## RbMg₄P₂Bi (space group R3̄m, no. 166)
HSE06 results
me*: 0.14 m_0

## HgMgZnS2Se (space group Pm)
LDA results
remark: doubtful: the gap is so narrow that the bands may be inverted
me*: 0.06 m_0

## CsKHfF₆ (space group P312, no. 149)
MS-PBEl results
me*: 0.63 m_0

## PtSe₆Br₂ (space group P1̄, no. 2)
PBEsol results
me*: 0.90 m_0

## In₄SeS₃ (space group Cm, no. 8)
LDA results
me*: 0.10 m_0

## NaAgCaSnS₄ (space group I4̄, no. 82)
PBEsol results
me*: 0.34 m_0

## SrGe₂BrCl₅ (space group Cm, no. 8)
r2SCAN+rVV10 results
me*: 0.72 m_0

## Gd₃Rb₂TlS₆ (space group C2/m, no. 12)
r²SCAN results
remark: doubtful
me*: 0.67 m_0

## InGaAlN₃ (space group P3m1, no. 156)
mBJ results
me*: 0.22 m_0

## InGa3TeSeS2 (space group Cm)
rVV10 results
remark: doubtful: the gap is so narrow that the bands may be inverted
me*: 0.10 m_0

## CsSnSb (space group R3m, no. 160)
r²SCAN results
me*: 0.10 m_0

## MgCdO₂ (space group Pmmn, no. 59)
PBEsol results
me*: 0.22 m_0

## Ca₃SiF₂ (space group Cmcm, no. 63)
LDA results
me*: 0.54 m_0

## BaSr₃C₈ (space group C2, no. 5)
PBEsol results
me*: 0.53 m_0

## InBN₂ (space group P4̄m2, no. 115)
LDA results
me*: 0.17 m_0

## KMg₂GaO₄ (space group I4̄2m, no. 121)
r²SCAN results
me*: 0.36 m_0

## CuGeNO (space group Pmmn, no. 59)
mTASK results
me*: 0.31 m_0

## In3Ga5P2As6 (space group R3m)
mBEEF results
remark: doubtful: the gap is so narrow that the bands may be inverted
me*: 0.03 m_0

## InBi₅S₂Se₂Te₅ (space group Cm, no. 8)
rVV10 results
me*: 0.16 m_0

## TeSnO₄ (space group P2₁3, no. 198)
LDA results
me*: 0.94 m_0

## SiGe5 (space group P63mc)
TASK results
remark: doubtful
me*: 0.13 m_0

## K₄Br₂IClF₄ (space group Amm2, no. 38)
r²SCAN results
me*: 1.25 m_0

## CuCNTe (space group R3m, no. 160)
WC results
me*: 0.86 m_0

## Ag₂BiGaTe₄ (space group I4̄, no. 82)
r²SCAN results
me*: 0.35 m_0

## CuAuS4Cl2 (space group C2)
vdW-DF3-opt2 results
me*: 0.39 m_0

## CsRb₂KS₂ (space group P4̄m2, no. 115)
r²SCAN results
me*: 0.36 m_0

## Ba₃Cu₂Cd₂As₄ (space group P3̄m1, no. 164)
MVS results
me*: 0.54 m_0

## KLiBe₂As₂ (space group P3̄m1, no. 164)
r²SCAN results
me*: 0.53 m_0

## Cd₆HgSe₃Te₄ (space group R3m, no. 160)
r²SCAN results
me*: 0.06 m_0

## RbAlSe₂ (space group R3̄m, no. 166)
PBEsol results
remark: doubtful: two programs disagree under PBEsol
me*: 0.17 m_0

## Ba₂Zn₂O₂SeTe (space group P3m1, no. 156)
SOGGA results
me*: 0.20 m_0

## SrYAgSe₃ (space group Cmcm, no. 63)
HISS results
me*: 0.60 m_0